| Formula | Space group | Case | Functional | Remark | Result | experiment |
|---|---|---|---|---|---|---|
| Sc4MgZnO8 | F-43m | - | rigid-ion Morse (force field) | - | bulk modulus B 163 GPa | - |
| WZ InP (10-10) surface | - | thickness t = 10.9 Å | revPBE+D3(BJ) | - | VBM depth below vacuum 5.0 eV | InP (phase not stated): ionisation energy 5.69 eV (photothreshold) |
| α-cristobalite SiO2 | P43212 | V_O×, 24-site supercell, μ_Si at the Si-rich limit | SevenNet-l3i5 (machine-learned potential) | - | E_f 1.1 eV | - |
| ZrGeSb (100) surface | P4/nmm | thickness t = 7.6 Å | DFT-PBEsol | doubtful | N(E) within ~0.2 eV of EF 0.584 states/eV per atom | - |